Computed values

InGaAs2(001) [P-4m2] [zincblende (100)] covered by palladium(100) [Fm-3m]; r2SCAN+rVV10; minimum atom–atom distance between film and substrate: 2.38 Å; potential step due to the interface dipole: 0.65 eV
P63/mmc Ti2InN(0001) on C2/m BaBiO3(001); r2SCAN+rVV10; minimum atom–atom distance between film and substrate: 2.17 Å; potential step due to the interface dipole: 0.46 eV